First-principles data

Crystal	Symmetry	System	Theory	Remark	E_form [eV]
calcium iridium oxide Ca2IrO4	Cmmm, #65	neutral Ir on the Ca site, vs. pure elements, 28 atoms/cell	GGA-PBEsol	-	6.4
Ta5NbMo6	Immm	neutral Nb-on-Ta antisite (site 1 of 3), 24-atom cell, from the pure elements	GGA-PBEsol	-	0.1
Rh-Co compound RhCo8	I4/mmm, #139	neutral vacancy on the Co sublattice (next to 10 Co and 2 Rh), 27-atom cell, Rh-rich growth conditions	HSE06	doubtful: it includes the strain energy of another functional's geometry	1.3
barium strontium telluride BaSrTe2	P4/mmm, #123	neutral vacancy on the Ba sublattice, vs. pure elements, 32 atoms/cell	MACE-MPA-0 (machine-learned potential)	-	4.5
W-Mo compound W3Mo5	Im-3m, #229	neutral vacancy on the Mo sublattice (next to 8 Mo), 32-atom cell, W-rich growth conditions	GGA-PBEsol	-	3.0
indium gallium aluminum nitride InGa4Al3N8	Cm, #8	neutral vacancy on the Al sublattice (site 2 of 3), vs. pure elements, 32 atoms/cell	SevenNet-l3i5 (machine-learned potential)	-	8.0
Mg-Ta-Pd compound Mg2TaPd9	P4/mmm, #123	neutral vacancy on the Pd sublattice (site 3 of 4), vs. pure elements, 24 atoms/cell	r²SCAN-L	doubtful: it includes the strain energy of another functional's geometry	1.4
titanium telluride Ti2Te	I4/mmm, #139	neutral H interstitial, 27-atom cell, Ti-rich growth conditions	r²SCAN+SOC	doubtful: it includes the strain energy of another functional's geometry	-0.3
double perovskite Cs2NaSbCl6	-	neutral Li interstitial, vs. pure elements, 30 atoms/cell	GGA-PBEsol	-	-0.4
Pt-Ag compound Pt5Ag3	Cmmm, #65	neutral vacancy on the Pt sublattice (site 3 of 3), 32-atom cell, Pt-rich growth conditions	HSE06	doubtful: it includes the strain energy of another functional's geometry	1.1
GaAl2PSb2	P1, #1	neutral P on the Sb site (site 2 of 4), vs. pure elements, 24 atoms/cell	HSE06	doubtful: it includes the strain energy of another functional's geometry	-0.7
La-Pd-Cu compound La5PdCu2	Fmmm, #69	neutral La on the Cu site, vs. pure elements, 32 atoms/cell	PET-MAD-S 1.6 (machine-learned potential)	doubtful: it relaxed to a cell whose proportions differ from the given one's by over 8%	0.8
Ga7P2As2Sb3	Cm, #8	neutral vacancy on the Sb sublattice (site 1 of 3), vs. pure elements, 42 atoms/cell	GGA-PBEsol	doubtful	1.7
KCr5S8	C2/m	neutral K interstitial, 28-atom cell, from the pure elements	r²SCAN+rVV10	not the ground state; doubtful: it includes the strain energy of another functional's geometry	0.3
yttrium nitride Y3N2	R-3m, #166	neutral C interstitial, 35-atom cell, N-rich growth conditions	r²SCAN+SOC	-	-1.0
indium gallium sulfide In3Ga3S8	Imm2, #44	neutral vacancy on the In sublattice (4-fold site), vs. pure elements, 28 atoms/cell	SevenNet-l3i5 (machine-learned potential)	-	-0.1
Ti-Pd-Ni-Al compound TiPdNiAl	F-43m, #216	neutral Ti on the Ni site, vs. pure elements, 32 atoms/cell	HSE06	doubtful: it includes the strain energy of another functional's geometry	0.2
ScRuGa	P-62m	neutral Ga vacancy (next to 3 Ru and 6 Sc), 27-atom cell, from the pure elements	r²SCAN	-	2.2
W2Mo2Ir3Pt	Pmm2	neutral Mo vacancy, 32-atom cell, from the pure elements	GGA-PBEsol	-	3.4
SiGe	P1	neutral Ge vacancy (site 2 of 7), 28-atom cell, Ge-rich	LDA	doubtful: it includes the strain energy of another functional's geometry	3.0
SnGeSTe	Pm	neutral S-on-Te antisite, 32-atom cell, from the pure elements	AM05	doubtful: it includes the strain energy of another functional's geometry	-0.4
ScTeS	Cmcm, #63	neutral Te on the Sc site, vs. pure elements, 36 atoms/cell	r²SCAN	-	5.2
La4Te3S	R-3m, #166	neutral vacancy on the Te sublattice (site 2 of 2), vs. pure elements, 32 atoms/cell	BEEF-vdW	doubtful: it includes the strain energy of another functional's geometry	3.9
LaAuS2	Pbcm	neutral S interstitial, 32-atom cell, from the pure elements	r²SCAN+D3(BJ)-ATM	-	1.2